Simulation summary

## Ba4ZrSnO8 (Cmmm)
HSE06 hybrid DFT results
calculated E<sub>g</sub>^dir: 5.05 eV

## FeK<sub>2</sub>O<sub>6</sub>Tc (Fm-3m)
r2SCAN+U results
net magnetic moment μ: 0.00 Bohr magnetons per atom

## Lu<sub>2</sub>Pt<sub>2</sub>Y (R-3)
r2SCAN meta-GGA results
net magnetic moment μ: 0.00 Bohr magnetons per atom

## F<sub>4</sub>Mn (Cmce)
r2SCAN+U results
ρ: 3.72 g/cm³